crystal	space group	theory	cell volume per atom [Å³/atom]
HgBe3Se4	I-42m, #121	r2SCAN+rVV10	19.6
TeSO5	P-1, #2	r2SCAN+rVV10	13.3
Ba26HfCO26	Fm-3m, #225	r2SCAN0	20.7
La3Cu3Sb4	I-43d, #220	r2SCAN+rVV10	23.9